* C₄H₅EuN₂O₇S in P2₁/c, #14: r2SCAN+rVV10 magnetic moment per atom 0.30 Bohr magnetons per atom
* Rb₂ThCl₄F₂ in C2/m, #12: r2SCAN+rVV10 Cl 3p orbital occupancy per atom 5.5, mean energy of the filled chlorine 3p states measured from the valence band edge -0.91 eV, F 2p orbital occupancy per atom 5.4, mean energy of the filled fluorine 2p states measured from the valence band edge -2.79 eV
* K₃Mn₂I₈ in R-3m, #166: r2SCAN+U+rVV10 magnetic moment per atom 0.69 Bohr magnetons per atom
* WCo5Al4 in P4/mmm: r²SCAN W 5d partial density of states at the Fermi level per eV per W atom 0.53, Co 3d partial density of states at the Fermi level per eV per Co atom 0.27, Al 3p partial density of states at the Fermi level per eV per Al atom 0.077